First-principles data

1. H₂ adsorbed on the Rh(111) surface precovered with 7.9 × 10^14 NH/cm², 1.01 nm² cell: rev-vdW-DF2 (remark: this method missed its lab check on clean surfaces; it may split as it lands; it binds differently on the clean surface) E_ads − E_ads(clean surface), positive if weaker 0.36 eV
2. Cl-covered Pd(111) at a coverage of 15.3 Cl atoms/nm², starting from the clean surface, 0.79 nm² cell: r2SCAN+rVV10 (remark: a rebuilt layer, which a real surface needn't reach; its electronic state is in doubt; r2SCAN+rVV10's magnetism here may be an artefact) broken back-bond count per simulation cell 29
3. non-crystalline In–Ga–Zn oxide with [In]:[Ga]:[Zn] = 1:4:1, O atom (neighbours Ga at 1.84 Å (which has 4 O), Ga at 1.97 Å (3 O), In at 2.14 Å (6 O); 2.52 Å from the defect) at an O vacancy with one H 2.6 Å away (charge -1; as H on metal; the missing O was bonded to 1 In and 2 Ga; the metals nearest to the vacant site are Ga at 1.4 Å, In at 1.9 Å, Ga at 2.1 Å, Zn at 3.1 Å and Ga at 3.4 Å): DFT-r2SCAN (remark: not checked against measurements; a learned potential made the glass; metals trap two of the electrons, and in HSE06 such forms are almost never as stable as charge +1; without the cell's charged background, about 0.2 eV higher per unit of positive charge; with the core hole its sign may differ) initial-state contribution to the O 1s binding energy shift from the average over O atoms in the defect-free film -0.04 eV, ΔEB(O 1s, initial state) with respect to the same site in the defect-free cell -0.30 eV
4. reaction Al(Me-amd)I* → AlI* + Me-amd* on Al/Cu-terminated η2-CuAl(001) (axes b < c < a), Me-amd: N,N'-dimethylacetamidinate: optB88-vdW//rev-vdW-DF2 (remark: this method puts whole depositions too far uphill) reaction energy E_rxn, non-interacting separate adsorbates 0.39 eV
5. adsorbate-free Ta (110) facet, C atom (in C2H4; bonded to H and C, and to 3 Ta of the surface) of reacted GaEt3 (split into C2H5Ga (on Ta), C2H5 (on Ta), C2H4 (on Ta) and H (on Ta)), coverage 0.81 per nm²: RPBE ΔSCF on r2SCAN+rVV10 geometries (remark: its lab check passed, but had no case like this; other products may be lower) C 1s BE (vs. EF, one-point calibration to experiment) 283.56 eV
6. the reaction COH* → OH* + C* on Si-terminated HfSi(210) (axes b < c < a): r2SCAN+rVV10//rev-vdW-DF2 (remark: the same calculation in rev-vdW-DF2 missed its lab check) intrinsic activation energy of the surface step, from the adsorbed reactant 0.71 eV
7. clean (100) surface of CaO, reaction Ca* + WCl6(g) → [1 W in Ca's place, with 4 Cl adsorbed]* + CaCl2(g) at a top Ca atom (originally bonded to 5 O), 1.37 nm² cell: HSE06-D3(BJ)//r2SCAN+rVV10 (remark: not checked against measurements) reaction energy of the conversion -6.08 eV
8. amorphous Ta₂O₅ network, reaction Ta-O + CH3OH → Ta-OCH3 + H-O of one molecule with one Ta-O bond, at one 2.03 Å bond picked as typical, with the attacked Ta bonded to 6 O, and the leaving O to 3 Ta at angles of 130° and 135° to the bond, with the molecule beside it, before it reacts: r2SCAN+rVV10 (remark: a learned potential made the glass; other bonds change too) q_Bader(attacked Ta) 3.02 e, Bader charge of the leaving oxygen -1.29 e, AIM charge on the oxygen atom from the reactant molecule -1.24 e, net Bader charge on the transferring H 0.68 e
9. Li+Zr co-substituted rocksalt GaN (cation-site fractions: 8.33% Li, 16.7% Zr), stress-free, one quasi-random Ga36Zr8Li4N48 cell: DFT-r2SCAN (remark: not checked against measurements) unit-cell edge length a 4.322 Å
10. low-cristobalite SiO₂ (101) facet terminated by single silanols at 4.9/nm², S atom (in HMnS; bonded to H and Mn; accepting an H bond from O) of the adsorbed product of the step O-Mn(EtCp)* + H2S → O-Mn(SH)* + EtCpH (earlier: Mn(EtCp)2 binds at O-H and loses EtCp as EtCpH), coverage 0.61 per nm²: HSE06 ΔSCF on r2SCAN+rVV10 geometries (remark: not checked against measurements; the product may have lower forms) ΔEB(S 2p3/2) relative to S bound to 2 H in H₂S(g) -2.83 eV
11. gaseous Cr(CO)4(PF3), name: tetracarbonyl(trifluorophosphine)chromium: binary-encounter-Bethe (BEB) theory on Hartree-Fock orbitals with an ωB97M-V threshold (remark: not checked against measurements) total electron impact ionisation cross-section at 10 eV 0.417 Å², total electron impact ionisation cross-section at 12 eV 0.958 Å², total electron impact ionisation cross-section at 15 eV 1.71 Å², total electron impact ionisation cross-section at 20 eV 3.67 Å², total electron impact ionisation cross-section at 30 eV 9.22 Å², total electron impact ionisation cross-section at 50 eV 15.2 Å²
12. SiI₃(ads) → SiI₂(ads) + I(ads) on NiSi(010) (Ni/Si termination, b < a < c): RPBE//rev-vdW-DF2 (remark: an adsorbate has partly split) intrinsic activation energy of the surface step, from the adsorbed reactant 0.13 eV